Simulation summary

1. vanadium nitride (VN) (space group P-6m2, hexagonal), vacancy-assisted cobalt migration, on the V sublattice, in a pair with one V vacancy: RPBE on r²SCAN geometries (remark: not checked against measurements; activation energies built on it missed their lab check) migration energy in the (001) plane 2.04 eV, upper bound on the 3D migration barrier 2.74 eV, highest transition-state energy among the impurity hops, referenced to the ground-state impurity–vacancy complex 1.76 eV
2. ruthenium aluminide (RuAl) (space group Pm-3m, cubic), vacancy-assisted tin migration, on the Al sublattice, in a pair with one Al vacancy: DFT-r2SCAN (remark: not checked against measurements; a structure wasn't relaxed in its final electronic state; activation energies built on it missed their lab check) barrier to long-range 3D migration 3.56 eV, highest transition-state energy among the impurity hops, referenced to the ground-state impurity–vacancy complex 3.56 eV
3. wurtzite AlN (space group P63mc), Ni migration by the interstitial mechanism, path: the lowest for long-range travel within one plane, charge +2: DFT-r2SCAN (remark: not checked against measurements) migration energy barrier 1.90 eV, migration volume ΔVm = ∂Em/∂P 5.4 Å3
4. titanium nitride (TiN) (space group Fm-3m, cubic), vacancy-assisted cobalt migration, on the Ti sublattice, in a pair with one Ti vacancy: optB86b-vdW on r²SCAN geometries (remark: not checked against measurements; activation energies built on it missed their lab check) barrier to long-range 3D migration 3.07 eV, highest transition-state energy among the impurity hops, referenced to the ground-state impurity–vacancy complex 1.35 eV
5. InGaZnO4 (space group P2/m), Fe migration by the interstitial mechanism, with its cations ordered, path: the lowest for long-range travel along one line, charge +2: DFT-r2SCAN (remark: not checked against measurements) migration energy barrier 0.65 eV
6. the Al adatom on Al-terminated D023 Al3Zr(101), ideal cut, lowest-energy termination: DFT-PBEsol (remark: the same calculation in r2SCAN missed its lab check on pure metals' adatoms) migration barrier along [010] 0.24 eV, activation energy for diffusion along [010] (formation + migration), stoichiometric crystal at 300 °C 0.81 eV, barrier height for migration crosswise to [010] 0.66 eV, total activation energy of diffusion (E_form + E_mig), direction perpendicular to [010], stoichiometric crystal at 300 °C 1.23 eV
7. palladium silicide (Pd2Si) (space group P-62m, hexagonal), V_Pd-V_Si divacancy: DFT-PBEsol (remark: the same calculation in r2SCAN missed its lab check on diffusion in compounds; a lower path may exist; may depend on the cell's size; the crystal distorts easily, so it may depend on the cell) basal-plane migration energy 0.84 eV, activation energy for diffusion in the basal plane (formation + migration), stoichiometric crystal at 300 °C 3.54 eV, basal-plane migration barrier relative to the lowest metastable state on the path 0.84 eV, migration energy along the c axis 0.58 eV, activation energy for diffusion along c (formation + migration), stoichiometric crystal at 300 °C 3.28 eV, activation energy for c-axis migration, measured from the lowest-lying metastable configuration on the path 0.58 eV
8. ordered Hf0.5Zr0.5O2 (space group Pc, monoclinic), nitrogen interstitial migration, an ordered alloy, path: the lowest for long-range travel along one line, charge +3: DFT-HSE06 (remark: not checked against measurements) migration energy barrier 1.23 eV
9. diffusion of the Ni self-interstitial along the Σ7 (321)[-111] symmetric tilt grain boundary in CsCl-type NiAl: RPBE (remark: not checked against measurements; may depend on the cell's width) migration barrier along [1-45] 1.29 eV, lowest-direction migration energy relative to bulk 0.32 eV, migration barrier in the easiest direction minus the bulk's, plus the segregation energy -2.64 eV
10. rhodium aluminide (RhAl) (space group Pm-3m, cubic), V_Rh-V_Al divacancy: DFT-r2SCAN (remark: this method missed its lab check on diffusion in compounds) migration energy barrier 2.08 eV, sum of defect formation energy and migration barrier, stoichiometric crystal at 300 °C 3.98 eV, activation energy for migration, measured from the lowest-lying metastable configuration on the path 1.90 eV
11. diffusion of the O vacancy along the (-111) twin boundary in monoclinic HfO2, charge +2: DFT-r2SCAN (remark: not checked against measurements; no finite-size charge correction; the two grains differ in potential) migration barrier along [101] 0.89 eV, migration energy barrier for the in-plane direction perpendicular to [101] 1.10 eV, lowest-direction migration energy relative to bulk 0.08 eV
12. diffusion of the Al self-interstitial along the coincidence interface of CoAl(110) with Si-terminated 3C-SiC(111), surface cell ratio 8:11, misorientation 12.4°, ε1 = 3.1% and ε2 = -3.3% in SiC: RPBE (remark: the same calculation in r2SCAN missed its lab check; an idealized interface; metastable, as the host can rebuild around the defect; the host has moments that may be an artifact; not relaxed in its magnetic state; may depend on the cell's width; the interface was relaxed in a higher electronic state) migration barrier along [001] 1.55 eV
13. tantalum trialuminide (Al3Ta) (space group I4/mmm, tetragonal), Ta–vacancy pair on the Al sublattice, D0_22 structure: DFT-r2SCAN (remark: this method missed its lab check on diffusion in compounds) basal-plane migration energy 1.54 eV, activation energy for diffusion in the basal plane (formation + migration), stoichiometric crystal at 300 °C 4.33 eV, basal-plane migration barrier relative to the lowest metastable state on the path 0.70 eV, migration energy along the c axis 1.89 eV, activation energy for diffusion along c (formation + migration), stoichiometric crystal at 300 °C 4.68 eV
14. zirconium nitride (ZrN) (space group Fm-3m, cubic), zinc interstitial migration: RPBE on r²SCAN geometries (remark: not checked against measurements) barrier to long-range 3D migration 1.95 eV, transition-state solution energy of Zn, highest saddle, vs. elemental bulk Zn 9.72 eV, E_int − E_min, with E_int for the true interstitial and E_min for the lowest-energy form, on a host site 0.89 eV, direct interstitial hopping barrier (no intermediate substitutional configuration) 1.06 eV
15. diffusion of the As interstitial or interstitialcy along the Σ5 (310)[001] symmetric tilt grain boundary in diamond-cubic Si, charge state q = 0: DD-PBE0 (remark: not checked against measurements) migration barrier along [001] 0.76 eV, migration barrier along [1-30] 0.72 eV, lowest-direction migration energy relative to bulk 0.51 eV, migration barrier in the easiest direction minus the bulk's, plus the segregation energy -0.91 eV
16. the Au adatom on Au-terminated fluorite AuAl2(100), ideal cut, lowest-energy termination: RPBE (remark: the same calculation in r2SCAN missed its lab check on pure metals' adatoms; its lowest form is Al vacancy plus Al adatom plus Au adatom; this ideal face wouldn't be stable in equilibrium) migration energy barrier 0.84 eV, migration barrier counted from the lowest metastable state on its path 0.78 eV